| Compound | Space group | System | Method | Theoretical widest gap near the Fermi level [eV] | Theoretical gap between filled and empty levels [eV] | measured |
|---|---|---|---|---|---|---|
| ordered In0.5Al0.5As | R3m | neutral Al vacancy (site 1 of 2), 32-atom host supercell | PBE+D3 | 0.508 | 0.000 | - |
| monoclinic HfO2 | P21/c | - | r²SCAN | 4.570 | 4.570 | band gap 5.7 eV (monoclinic) |